Compound & Space group & System & Functional & Formation energy [eV] \\
\hline
Al2In2P3As & Cmm2, #35 & neutral Al-on-In antisite defect (AlIn), pure-element reservoirs, 32-atom supercell & vdW-DF3-opt2 & -0.84 \\